First-principles data

| formula | space group | system | method | specific surface energy [J/m^2] |
|---|---|---|---|---|
| KCrF3 | C2/m | (021) surface, ending in 2 F over F | r²SCAN+U | 0.31 |
| BaSb2F12 | P-1 | (001) surface, ending in F over F and F | r²SCAN+rVV10 | 0.14 |